{"formula": "monoclinic ordered AgAl0.5Ga0.5Te2", "sg": "P2_1, #4", "xc": "HSE12", "remark": "doubtful: it includes the strain energy of another functional's geometry", "excess enthalpy over a mechanical mixture of P21/c AgGaTe2 and P21/c AgAlTe2 [meV/atom]": 0.884}